DFT results

zinc-blende CdTe, indium-for-cadmium substitution (In_Cd), charge +1, atom: Cd with 4 Te at 2.83 to 2.89 Å, 4.7 Å from the defect | PBEsol ΔSCF on r²SCAN geometries (remark: such values missed their lab check, which had only other elements) | Cd 3d core-electron binding energy shift (ΔCEBE) relative to the pristine lattice: 0.27 eV